Calculated properties

3C-SiC (space group F-43m), Cu on Si's site, 3C polytype, charge -2, spin 1/2, about C1 symmetry | PBEsol on HSE06 geometries | total spin population on the C atoms 0.65 electrons | total spin population on the Cu atoms 0.30 electrons | total spin population on the Si atoms 0.04 electrons